PET-MAD-S 1.6 (machine-learned potential) gives LiTl2GaF6 (P-3m1) a shear modulus (Hill average) of 8.71 GPa, a Young's modulus (Hill average) of 23.89 GPa, an elastic constant C11 of 49.90 GPa, an elastic constant C12 of 26.23 GPa, an elastic constant C13 of 11.60 GPa and an elastic constant C33 of 81.49 GPa.